B3LYP-D4/C-PCM predicts that the first-formed intermediate in the aqueous reaction of HF with the InP model cluster In(OH)<sub>2</sub>(H<sub>2</sub>O)-PH<sub>2</sub> that cleaves the indium–phosphorus bond (1 further explicit water, etchant at 1 mol/L, a path on which the metal first binds the new group; at this point: with the bond whole and no new group other than water on the metal) has an In–P(leaving group) distance of 2.714 Å.